Simulation summary

In2S2Se, Sb_{Se} defect in a sheet, with 11.1% antimony | MS0 (remark: doubtful) | M_tot per cell: 1 μ_B
IrPTe (space group Pbca), (001) surface, 6.1 Å film | r2SCAN+SOC (remark: doubtful: it includes the strain energy of another functional's geometry) | surface energy γ: 0.7 J m-2
Ba2SiSeS4 (space group Cm) | AM05 (remark: doubtful: it includes the strain energy of another functional's geometry) | formation energy referenced to the Cm phases of Ba2SiSe5 and Ba2SiS5: 5.266 meV per atom
Mn5Al (space group Cmmm) | DFT (PBEsol) (remark: without LO-TO splitting) | maximum zone-center phonon frequency (no LO-TO splitting): 389 cm^-1
K2CuO2 (space group I4/mmm) | DFT (LDA) (remark: doubtful: it includes the strain energy of another functional's geometry) | enthalpy of formation: -1.2 eV per atom
KAl2NbO6 (space group C2/c), (001) facet, thickness t = 11.3 Å | HISS+SOC | calculated band gap: 4.6 eV
Zr2Cu2GeSiAs2 (space group P-4m2), neutral V_{Zr} defect, supercell of 32 atoms | DFT (PBEsol) | DOS within ~0.4 eV of EF: 0.284 states/eV per atom
CoPtNi3Cu2Al7 (space group Amm2) | DFT (PBEsol) | volume per atom: 12 Å³/atom
Ta2AuAl (space group I4/mmm), (100) surface, 3.9 Å film | r2SCAN+SOC | DOS within ~0.2 eV of EF: 0.997 states/eV per atom
La4Ga2Al (space group R-3m), (10-11) surface, 8.8 Å film | SevenNet-l3i5 (machine-learned potential) | surface energy γ: 0.6 J m-2
Ba4CuAgAu2O8 (space group I4/mmm) | MACE-MPA-0 (machine-learned potential) | bulk elastic modulus: 53 GPa
Zr2Co (space group I4/mcm), Hf substituting for Zr, 1 in 16 | r2SCAN+SOC | DOS within ~0.4 eV of EF: 1.023 states/eV per atom
Mg4ZnSTe2Se2 (space group P1) | SevenNet-l3i5 (machine-learned potential) | volume per atom: 28 Å³/atom
YNiCuSi2 (space group I-4m2), (100) facet, thickness t = 9.8 Å | hybrid DFT (HSE06) | DOS within ~0.2 eV of EF: 0.439 states/eV per atom
CsRbNbCl4Br2 (space group I-4m2) | vdW-DF-cx | enthalpy of formation: -2.1 eV per atom
BaPd2Al5 (space group Immm), (010) facet, thickness t = 18.3 Å | DFT (r2SCAN) | mean distance to the closest neighbouring atom: 2.602 Å | film thickness (nucleus to nucleus): 16.99 Å | shortest nearest-neighbor distance: 2.366 Å
TiNi8 (space group I4/mmm), (100) facet, thickness t = 14.9 Å | DFT (r2SCAN) | DOS within ~0.2 eV of EF: 0.896 states/eV per atom | spin polarization near the Fermi level: -64.85 % | largest atomic spin magnetic moment: 0.960 μ_B
monoclinic indium orthoniobate, Ir_{Nb} defect, sublattice concentration 1/4 | DFT (r2SCAN) | M_tot per cell: 2 μ_B | largest atomic spin magnetic moment: 0.922 μ_B
Sc2IrPd3Si4 (space group C222), In_{Pd} defect (4-fold site), sublattice concentration 1/9 | DFT (r2SCAN) (remark: doubtful) | energy of substitution: 2.4 eV
Hf3NbMo2N6 (space group R3) | DFT (PBEsol) | DOS within ~0.4 eV of EF: 0.269 states/eV per atom
Pt2CuAl2 (space group P4/mbm), Fe_{Pt} defect, sublattice concentration 1/12 | hybrid DFT (HSE06) | DOS within ~0.4 eV of EF: 0.203 states/eV per atom
Y2Fe2CSi2 (space group C2/m) | DFT (r2SCAN) | lattice constant a: 10.53 Å | lattice constant b: 3.914 Å | cell length c: 6.732 Å
PdNi2S4 (space group I41/amd), neutral V_{Ni} defect, supercell of 28 atoms | hybrid DFT (HSE06) | DOS within ~0.4 eV of EF: 0.340 states/eV per atom
TiMo3Te8 (space group Pmm2), neutral V_{Mo} defect (site 3 of 3), supercell of 24 atoms | rVV10 | DOS within ~0.4 eV of EF: 0.456 states/eV per atom
alpha-beryllium monoxide, Ge_{O} defect, sublattice concentration 1/24 | DFT (PBEsol) | M_tot per cell: 1.998 μ_B
Sn5S6Se4 (space group Cm), P_{Se} defect (site 3 of 4), sublattice concentration 1/8 | rVV10 (remark: doubtful: it relaxed to a cell whose proportions differ from the given one's by over 8%) | M_tot per cell: 0.333 μ_B | largest atomic spin magnetic moment: 0.083 μ_B
Mg2RhSi (space group P63/mmc), (10-10) facet, thickness t = 10.8 Å | DFT (r2SCAN) (remark: doubtful) | DOS within ~0.2 eV of EF: 0.376 states/eV per atom
Mg2Ni3In (space group P63/mmc) | MACE-MPA-0 (machine-learned potential) | volume per atom: 15 Å³/atom
KAgF2 (space group Pmma) | optPBE-vdW (remark: doubtful: it includes the strain energy of another functional's geometry) | formation energy referenced to the P63/mmc phases of AgF and KF: 23.67 meV per atom
Ti5In2Sn (space group I4/mmm), (100) facet, thickness t = 10.3 Å | DFT (r2SCAN) | mean distance to the closest neighbouring atom: 2.876 Å | film thickness (nucleus to nucleus): 8.734 Å | shortest nearest-neighbor distance: 2.795 Å
FePd6Zn5 (space group C2/m), (100) facet, thickness t = 6.5 Å | PBEsol+SOC | magnetic moment: 0.3 μ_B/atom
Rb4HCl3 (space group Cmmm), Te_{Cl} defect (site 1 of 2), sublattice concentration 1/12 | DFT (r2SCAN) | M_tot per cell: 0.999 μ_B | largest atomic spin magnetic moment: 0.422 μ_B